Simulation summary

orthorhombic CsRbMgMnF6 (Pmmm, #47) was studied in SevenNet-0+D3(BJ) (machine-learned potential), where its bulk modulus B_0 equals 61 GPa.

Within PET-MAD-S 1.6 (machine-learned potential), monoclinic Sn2Ge6Se3Te5 (Pm, #6) is found to have a bulk modulus B_0 of 27 GPa.

orthorhombic CuGa2PSeS (C2221, #20) was studied in DFT (r2SCAN), where its bulk modulus B_0 equals 80 GPa.

LaNi2Pt2Ga6 (Amm2) was studied in SevenNet-0 (machine-learned potential), where its bulk modulus B_0 equals 115 GPa.

In2AlGaP2As2 (P2) was studied in PET-OMAD-S (machine-learned potential), where its bulk modulus B_0 equals 65 GPa.

Mg3Pb4Se7 (C2/m) was studied in DFT (PBEsol), where its bulk modulus B_0 equals 53 GPa.

trigonal Cs3RbNa2As2 (P3m1, #156) was studied in MACE-MPA-0 (machine-learned potential), where its bulk modulus B_0 equals 8 GPa.

Within DFT (PBEsol), HfNb5C4 (C2/m) is found to have a bulk modulus B_0 of 239 GPa.

monoclinic GaAl5As4Sb2 (P2, #3) was studied in SevenNet-l3i5+D3(BJ) (machine-learned potential), where its bulk modulus B_0 equals 65 GPa.

TiNb2Ni3Cu3Al3 (Imm2) was studied in DFT (r2SCAN), where its bulk modulus B_0 equals 177 GPa.

Fe6MnCo2 (R-3) was studied in PET-OMat-S (machine-learned potential), where its bulk modulus B_0 equals 150 GPa.

tetragonal Co3ZnGa2 (P4/mmm, #123) was studied in SevenNet-0 (machine-learned potential), where its bulk modulus B_0 equals 178 GPa.